Calculated properties

[r2SCAN meta-GGA] CaEu2SbO6 (space group P21/c, no. 14): C11 = 227 GPa, C12 = 109 GPa, C13 = 87.3 GPa, C22 = 232 GPa, C23 = 86.9 GPa, C33 = 221 GPa
[r2SCAN meta-GGA] Ca6Mg5Al2Si11O36 (space group P1, no. 1): C11 = 231 GPa, C12 = 63.7 GPa, C13 = 66.5 GPa, C22 = 220 GPa, C23 = 65.0 GPa, C33 = 282 GPa